Calculated properties

PET-OMAD-S (machine-learned potential) run on rhombohedral ordered Cs2S0.5Se0.5 (R-3m, no. 166) finished: ΔEf = -1.08 eV per atom
PBEsol run on Cs2RbTlPd2S4 (Cm) finished: ΔEf = -0.79 eV per atom
MS-B86bl run on tetragonal AsGa4NPSb (I-4, no. 82) finished: ΔEf = -0.13 eV per atom
r2SCAN+D3(BJ) run on rhombohedral AsAuSr2 (R3m, no. 160) finished: ΔEf = -1.02 eV per atom
PBEsol run on TaAgPtPd (I-4m2) finished: ΔEf = -0.28 eV per atom
rSCAN run on kesterite-type Cu2MgSe4Sn (remark: doubtful: it includes the strain energy of another functional's geometry) finished: ΔEf = -0.62 eV per atom
TM run on tetragonal CdPb4Se4Te (I4/m, no. 87) (remark: doubtful: it includes the strain energy of another functional's geometry) finished: ΔEf = -0.49 eV per atom
SevenNet-0 (machine-learned potential) run on monoclinic Cu2Na2Se4Zr (C2/m, no. 12) finished: ΔEf = -0.92 eV per atom
MS-PBEl run on tetragonal GaLaPt2Ti (I-4m2, no. 119) finished: ΔEf = -1.01 eV per atom
PBEsol run on tetragonal TiZnZr (I4mm, no. 107) finished: ΔEf = -0.15 eV per atom
WC run on orthorhombic CoVZr (Imma, no. 74) (remark: doubtful: it includes the strain energy of another functional's geometry) finished: ΔEf = -0.25 eV per atom
PBEsol run on alpha-CuInSe2 finished: ΔEf = -0.41 eV per atom; vs experimental value: formation enthalpy = -200 kJ/mol